Calculated properties

crystal; symmetry; case; method; remark; result
monoclinic HfO2; P21/c; Ti on Hf's site next to interstitial N, net spin 0 μB at charge -1 and 1 μB at charge -2, in a metastable form at charge -1; DFT-r2SCAN; "one charge is never the lowest (negative U); the host also self-traps holes; such barriers missed their lab check, and real ones can be far lower"; hole capture barrier from Marcus theory (initial charge state -2) 2.20 eV
bixbyite In2O3; Ia-3; Mg-vacancy pair (Mg_In–V_O), In site, CN = 6 (O), d_avg = 2.19 Å, M = 1 μB (q = +2), 0 μB (q = +1), metastable at q = +1; DD-r²SCAN; "from an extrapolated curve; such barriers missed their lab check, and real ones can be far lower"; non-radiative electron-capture barrier by Marcus theory, starting from charge state +2 0.49 eV
Ge-I; -; B-vacancy complex (B_Ge–V_Ge), overall spin moment 0 μB when the defect charge is -1, 1 μB when it is -2; DFT-HSE06; "the spin is unsure; the pair isn't bound at some charges; other motions may carry the capture; depends on the cell's size; such barriers missed their lab check, and real ones can be far lower"; hole capture barrier from Marcus theory (initial charge state -2) 0.40 eV
hexagonal La2O3; -; substitutional Sb on the La site, net magnetization 0 μB (q = +2), 1 μB (q = +1), metastable geometry for q = +2; DD-r²SCAN; "one charge is never the lowest (negative U); such barriers missed their lab check, and real ones can be far lower"; non-radiative electron-capture barrier by Marcus theory, starting from charge state +2 0.75 eV
4H-SiC; -; Si-H pair (Si_C–H_i), at the k site of the C sublattice, magnetization 0 μB (charge state +1) and 1 μB (charge state 0), metastable geometry in charge state 0; HISS; "one charge is never the lowest (negative U); such barriers missed their lab check, and real ones can be far lower"; "non-radiative electron-capture barrier by Marcus theory, starting from charge state +1 0.03 eV; classical h⁺ capture barrier (CCD curve crossing, q_initial = 0) 1.57 eV; hole capture barrier from Marcus theory (initial charge state 0) 0.95 eV"
alpha-CaF2; -; H interstitial, overall spin moment 0 μB when the defect charge is +1, 1 μB when it is 0; HISS; "one charge is never the lowest (negative U); one vibration describes it poorly; other motions may carry the capture; from an extrapolated curve; such barriers missed their lab check, and real ones can be far lower"; hole capture barrier from Marcus theory (initial charge state 0) 0.00 eV
α-quartz SiO2; P3221; P-vacancy pair (P_Si–V_Si), net magnetization 1 μB (q = 0), 0 μB (q = -1), metastable geometry for q = -1; HISS; "other motions may carry the capture; one vibration describes it poorly; such barriers missed their lab check, and real ones can be far lower"; non-radiative electron-capture barrier by Marcus theory, starting from charge state 0 0.26 eV
zircon-type HfSiO4; -; substitutional Co on the Hf site, overall spin moment 3 μB when the defect charge is -2, 2 μB when it is -3; DFT-HSE06; "from an extrapolated curve; such barriers missed their lab check, and real ones can be far lower"; non-radiative electron-capture barrier by Marcus theory, starting from charge state -2 0.23 eV
zinc-blende Si0.5Ge0.5; F-43m; P-vacancy pair (P_Ge–V_Si), ordered-alloy cell, N↑ − N↓ equivalent to 0 μB with defect charge +1 and 1 μB with defect charge 0; DFT-HSE06; such barriers missed their lab check, and real ones can be far lower; "non-radiative electron-capture barrier by Marcus theory, starting from charge state +1 1.32 eV; classical h⁺ capture barrier (CCD curve crossing, q_initial = 0) 0.00 eV; hole capture barrier from Marcus theory (initial charge state 0) 0.00 eV"
beta-Si3N4; P63/m; B on Si's site next to a vacancy of N, on the N site with 3 Si neighbours at a mean 1.73 Å, net spin 1 μB at charge +1 and 0 μB at charge 0; HISS; "one charge is never the lowest (negative U); such barriers missed their lab check, and real ones can be far lower"; "non-radiative electron-capture barrier by Marcus theory, starting from charge state +1 1.88 eV; classical h⁺ capture barrier (CCD curve crossing, q_initial = 0) 0.02 eV; hole capture barrier from Marcus theory (initial charge state 0) 0.02 eV"
Si-I; -; As-Sb pair (As_Si–Sb_Si), overall spin moment 0 μB when the defect charge is +2, 1 μB when it is +1; DFT-HSE06; "the pair isn't bound at some charges; such barriers missed their lab check, and real ones can be far lower"; "non-radiative electron-capture barrier by Marcus theory, starting from charge state +2 0.31 eV; classical h⁺ capture barrier (CCD curve crossing, q_initial = +1) 0.75 eV; hole capture barrier from Marcus theory (initial charge state +1) 1.87 eV"
cubic diamond (C); -; Be-O pair (Be_C–O_C), overall spin moment 1 μB when the defect charge is +1, 0 μB when it is 0; DD-r²SCAN; such barriers missed their lab check, and real ones can be far lower; hole capture barrier from Marcus theory (initial charge state 0) 0.03 eV
tetragonal SrTiO3; -; substitutional Co on the Ti site, net magnetization 3 μB (q = 0), 4 μB (q = -1), metastable geometry for q = 0; HISS; "depends on the cell's size; may include a distortion of the host itself; from an extrapolated curve; such barriers missed their lab check, and real ones can be far lower"; "non-radiative electron-capture barrier by Marcus theory, starting from charge state 0 0.73 eV; classical h⁺ capture barrier (CCD curve crossing, q_initial = -1) 0.09 eV; hole capture barrier from Marcus theory (initial charge state -1) 0.09 eV"
monoclinic ZrO2; P21/c; substitutional Tc on the Zr site, net magnetization 2 μB (q = -3), 1 μB (q = -4), metastable geometry for q = -3; DFT-r2SCAN; "one charge is never the lowest (negative U); the carrier changes its orbital on the way; one vibration describes it poorly; the host also self-traps holes; from an extrapolated curve; such barriers missed their lab check, and real ones can be far lower"; hole capture barrier from Marcus theory (initial charge state -4) 0.99 eV
wurtzite GaN; P63mc; Mn-vacancy pair (Mn_Ga–V_N), overall spin moment 3 μB when the defect charge is +2, 4 μB when it is +1; DD-r²SCAN; such barriers missed their lab check, and real ones can be far lower; "non-radiative electron-capture barrier by Marcus theory, starting from charge state +2 1.77 eV; hole capture barrier from Marcus theory (initial charge state +1) 0.00 eV"
wurtzite AlN; P63mc; Ti on Al's site next to interstitial H, net spin 0 μB at charge +2 and 1 μB at charge +1, in a metastable form at charge +2; DD-r²SCAN; "one charge is never the lowest (negative U); the pair isn't bound at some charges; such barriers missed their lab check, and real ones can be far lower"; "non-radiative electron-capture barrier by Marcus theory, starting from charge state +2 2.05 eV; classical h⁺ capture barrier (CCD curve crossing, q_initial = +1) 1.13 eV; hole capture barrier from Marcus theory (initial charge state +1) 0.95 eV"
zinc-blende GaP; F-43m; Ir on Ga's site, net spin 3 μB at charge -1 and 2 μB at charge -2; DFT-HSE06; "the spin is unsure; such barriers missed their lab check, and real ones can be far lower"; non-radiative electron-capture barrier by Marcus theory, starting from charge state -1 0.05 eV
bixbyite Y2O3; -; substitutional Co on the Y site, Y site, CN = 6 (O), d_avg = 2.28 Å, M = 6 μB (q = +2), 5 μB (q = +1), metastable at q = +1; DD-r²SCAN; "the same atoms are lower as another defect; the spin is unsure; a lower electronic state was found; the host also self-traps holes; such barriers missed their lab check, and real ones can be far lower"; hole capture barrier from Marcus theory (initial charge state +1) 0.00 eV
ordered Hf0.5Zr0.5O2; Pc; substitutional Sb on the Hf site, overall spin moment 0 μB when the defect charge is +1, 1 μB when it is 0; DD-r²SCAN; "one charge is never the lowest (negative U); such barriers missed their lab check, and real ones can be far lower"; non-radiative electron-capture barrier by Marcus theory, starting from charge state +1 0.07 eV
β-Ga2O3; C2/m; Al on Ga's site next to a vacancy of O, on the O site with 3 Ga neighbours at a mean 1.91 Å and the Ga site with 6 O neighbours at a mean 2.00 Å, net spin 0 μB at charge +2 and 1 μB at charge +1, in a metastable form at charge +2; DD-r²SCAN; "one charge is never the lowest (negative U); the pair isn't bound at some charges; one vibration describes it poorly; the host also self-traps holes; from an extrapolated curve; such barriers missed their lab check, and real ones can be far lower"; hole capture barrier from Marcus theory (initial charge state +1) 0.35 eV
ZnTe; F-43m; vacancy of Te, net spin 1 μB at charge +1 and 0 μB at charge 0; DD-r²SCAN; "one charge is never the lowest (negative U); one vibration describes it poorly; other motions may carry the capture; from an extrapolated curve; such barriers missed their lab check, and real ones can be far lower"; non-radiative electron-capture barrier by Marcus theory, starting from charge state +1 0.11 eV